DFT results

MgAlRhO₄ (space group Imma, orthorhombic) (temperature: 300, grain: 20) was studied in r2SCAN meta-GGA, where its lattice thermal conductivity along the most conductive direction at 300 K (BTE, r2SCAN) equals 69.57 W/m·K, its direction-averaged phonon thermal conductivity of the isotopically pure crystal at 300 K from the Boltzmann transport equation with r2SCAN equals 55.88 W/m·K, its fractional four-phonon contribution to the inverse lifetime of heat-carrying phonons at 300 K from Boltzmann transport theory at the r2SCAN level equals 2.6 %, its phonon mean free path at which the normalized cumulative κL reaches 0.5 (BTE with r2SCAN, T = 300 K) equals 140.1 nm, its κph,a (300 K, r2SCAN BTE) equals 51.71 W/m·K and its phonon thermal conductivity along b at 300 K from r²SCAN Boltzmann transport calculations equals 69.57 W/m·K. La3In2Ga3O12 (space group Ia-3d) was studied in r2SCAN meta-GGA, where its lattice thermal conductivity along the most conductive direction at 300 K (BTE, r2SCAN) equals 7.58 W/m·K. Mg4Se3S (space group R3m) was studied in r2SCAN+rVV10, where its lattice thermal conductivity along the most conductive direction at 300 K (BTE, r2SCAN) equals 18.15 W/m·K. Cs₃TaTe₂S₂ (space group Pnma, orthorhombic) (temperature: 300) was studied in r2SCAN+rVV10, where its lattice thermal conductivity along the most conductive direction at 300 K (BTE, r2SCAN) equals 0.26 W/m·K, its direction-averaged phonon thermal conductivity of the isotopically pure crystal at 300 K from the Boltzmann transport equation with r2SCAN equals 0.23 W/m·K, its fractional four-phonon contribution to the inverse lifetime of heat-carrying phonons at 300 K from Boltzmann transport theory at the r2SCAN level equals 20.4 %, its phonon mean free path at which the normalized cumulative κL reaches 0.5 (BTE with r2SCAN, T = 300 K) equals 9.1 nm, its κph,a (300 K, r2SCAN BTE) equals 0.26 W/m·K and its phonon thermal conductivity along b at 300 K from r²SCAN Boltzmann transport calculations equals 0.19 W/m·K. InAsS4 (space group I-4) was studied in r2SCAN+rVV10, where its lattice thermal conductivity along the most conductive direction at 300 K (BTE, r2SCAN) equals 3.37 W/m·K. Within r2SCAN+rVV10, Cs₈AuTl₆In₅ (space group R3̄c, rhombohedral) (temperature: 300) is found to have a lattice thermal conductivity along the most conductive direction at 300 K (BTE, r2SCAN) of 0.21 W/m·K, a direction-averaged phonon thermal conductivity of the isotopically pure crystal at 300 K from the Boltzmann transport equation with r2SCAN of 0.21 W/m·K, a fractional four-phonon contribution to the inverse lifetime of heat-carrying phonons at 300 K from Boltzmann transport theory at the r2SCAN level of 15.3 %, a phonon mean free path at which the normalized cumulative κL reaches 0.5 (BTE with r2SCAN, T = 300 K) of 18.3 nm, a κph,a (300 K, r2SCAN BTE) of 0.20 W/m·K and a phonon thermal conductivity along b at 300 K from r²SCAN Boltzmann transport calculations of 0.20 W/m·K. ScGe₂SbTe₆ (space group R3, rhombohedral) (temperature: 300) was studied in r2SCAN+rVV10, where its lattice thermal conductivity along the most conductive direction at 300 K (BTE, r2SCAN) equals 4.09 W/m·K, its direction-averaged phonon thermal conductivity of the isotopically pure crystal at 300 K from the Boltzmann transport equation with r2SCAN equals 3.11 W/m·K, its fractional four-phonon contribution to the inverse lifetime of heat-carrying phonons at 300 K from Boltzmann transport theory at the r2SCAN level equals 7.0 %, its phonon mean free path at which the normalized cumulative κL reaches 0.5 (BTE with r2SCAN, T = 300 K) equals 60.3 nm, its κph,a (300 K, r2SCAN BTE) equals 4.09 W/m·K and its phonon thermal conductivity along b at 300 K from r²SCAN Boltzmann transport calculations equals 4.09 W/m·K. LiMoO₂ (space group P1̄, triclinic) (temperature: 300) was studied in r2SCAN meta-GGA, where its lattice thermal conductivity along the most conductive direction at 300 K (BTE, r2SCAN) equals 11.99 W/m·K, its direction-averaged phonon thermal conductivity of the isotopically pure crystal at 300 K from the Boltzmann transport equation with r2SCAN equals 8.76 W/m·K, its fractional four-phonon contribution to the inverse lifetime of heat-carrying phonons at 300 K from Boltzmann transport theory at the r2SCAN level equals 12.9 %, its phonon mean free path at which the normalized cumulative κL reaches 0.5 (BTE with r2SCAN, T = 300 K) equals 30.4 nm, its κph,a (300 K, r2SCAN BTE) equals 11.99 W/m·K and its phonon thermal conductivity along b at 300 K from r²SCAN Boltzmann transport calculations equals 10.35 W/m·K. ScNb₃O₆ (space group P6̄2m, hexagonal) (temperature: 300) was studied in r2SCAN meta-GGA, where its lattice thermal conductivity along the most conductive direction at 300 K (BTE, r2SCAN) equals 39.98 W/m·K, its direction-averaged phonon thermal conductivity of the isotopically pure crystal at 300 K from the Boltzmann transport equation with r2SCAN equals 32.10 W/m·K, its fractional four-phonon contribution to the inverse lifetime of heat-carrying phonons at 300 K from Boltzmann transport theory at the r2SCAN level equals 2.1 %, its phonon mean free path at which the normalized cumulative κL reaches 0.5 (BTE with r2SCAN, T = 300 K) equals 71.2 nm, its κph,a (300 K, r2SCAN BTE) equals 39.98 W/m·K and its phonon thermal conductivity along b at 300 K from r²SCAN Boltzmann transport calculations equals 39.98 W/m·K. HfO₂ (space group Pbca, orthorhombic) (temperature: 300) was studied in r2SCAN meta-GGA, where its lattice thermal conductivity along the most conductive direction at 300 K (BTE, r2SCAN) equals 11.66 W/m·K, its direction-averaged phonon thermal conductivity of the isotopically pure crystal at 300 K from the Boltzmann transport equation with r2SCAN equals 10.86 W/m·K, its fractional four-phonon contribution to the inverse lifetime of heat-carrying phonons at 300 K from Boltzmann transport theory at the r2SCAN level equals 3.4 %, its phonon mean free path at which the normalized cumulative κL reaches 0.5 (BTE with r2SCAN, T = 300 K) equals 41.8 nm, its κph,a (300 K, r2SCAN BTE) equals 9.90 W/m·K and its phonon thermal conductivity along b at 300 K from r²SCAN Boltzmann transport calculations equals 11.66 W/m·K. In experiments on HfO2 (phase not stated), the thermal conductivity is 1.73 W/(m K) (ceramic, density 9.0 g/cm3). Se8S (space group C2) was studied in r2SCAN+rVV10, where its lattice thermal conductivity along the most conductive direction at 300 K (BTE, r2SCAN) equals 3.47 W/m·K.